First-principles data

compound	system	method	shortest Si-N distance from the solute [Å]	Bader charge of the Si solute [e]	Voronoi volume of the Si solute [Å³]
substitutional Si at the Ti site of the Σ5 (310)[001] CSL symmetric tilt boundary in rock-salt TiN	most stable site, one solute atom per 0.57 nm²	DFT (r2SCAN)	1.85	2.13	9.5